DFT (PBEsol) gives the (11-25)[1-100] symmetric tilt grain boundary in hcp Hf (remark: the same calculation in r2SCAN missed its lab check; a lower structure may exist; may depend on the cell's size) a grain boundary energy of 0.851 J/m². r2SCAN meta-GGA predicts that a Mg substitutional on Si paired with a C substitutional on Si in beta-silicon nitride (charge -2, C1 symmetry, local vibrational mode: the 3rd highest of 3 found about its light atoms, mostly of atoms other than the defect's C, in a phonon gap) (remark: its lab check passed, but had no case like this; further local modes may be missing) has an isotope shift of the harmonic wavenumber (¹³C in place of ¹²C at the defect's C) of -1.4 cm-1. HSE06 on r2SCAN geometries predicts that a Ga atom (bonded to 4 O at 1.82 to 1.87 Å) (the lower in coupling of 2 such) in amorphous In-Ga-Zn oxide (In:Ga:Zn = 1:2:1) (defect-free, quenched sample 3) (remark: such values missed their lab check; a learned potential made the glass) has a quadrupole coupling C_Q of ⁷¹Ga of -10.8 MHz. DFT (PBEsol) gives the band of the Hf-N stretch of N bonded to two C and Hf (mixed with the rock of CH3 bonded to C; skeletal bend at N bonded to two C and Hf; the higher in wavenumber of 2 such; one mode per cell) at the reacting site before the step O-H* + O-Hf(NEtMe)3* → (O)2Hf(NEtMe)2* + HNEtMe (earlier: Hf(NEtMe)4 binds at O-H and loses NEtMe as HNEtMe) on a-SiO2 surface at a coverage of 4.1 OH/nm² (lateral cell size 1.5 nm²) (remark: not checked against measurements; one small patch, and a learned potential made the glass) an infrared intensity (per cell, field normal to the surface) of 15 km/mol. HSE06 at r2SCAN's lattice gives interstitial H paired with a C substitutional on O in monoclinic zirconia (charge +3, at a 3-fold site of O, C1 symmetry, local vibrational mode: the 3rd highest of 5, a bend or wag of H across its bond to C) a harmonic wavenumber of 1174 cm-1. B2GP-PLYP-D3(BJ)//ωB97X-D3(BJ) gives the gas-phase ion-pair formation e⁻ + BH(NMe3) → B(NMe3)⁺ + H⁻ + e⁻ (remark: not checked against measurements; a ground state's spin is unsure) a thermochemical threshold energy at 0 K of 8.21 eV. DFT (PBEsol) gives Si-site B at the symmetric tilt grain boundary with (114) boundary plane and [1-10] tilt axis in C11b WSi2 (1 solute atom per 0.82 nm²) (remark: not checked against measurements) a Rice-Wang change in the work of separation per solute atom (negative if embrittling) (solute left where the cleavage finds it) of 0.51 eV. r2SCAN meta-GGA gives a Si dangling bond (backed by two Si and one O) near the interface of SiO2 on Si(001) (model 3) (0.7 Å into the Si from interface 2, total charge 0, reaction: Si• + H2 → Si-H + H) (remark: one path at one site in one model; the released atom ends up bonded, not free; the same calculation in HSE06 missed its lab check) an energy of the initial state relative to the neutral dangling bond alone and H2 in the gas of 0.52 eV, an energy of the transition state relative to the neutral dangling bond alone and H2 in the gas of 0.95 eV, an energy of the final state relative to the neutral dangling bond alone and H2 in the gas of 0.47 eV and a reaction energy from separated reactants to separated products of 1.30 eV.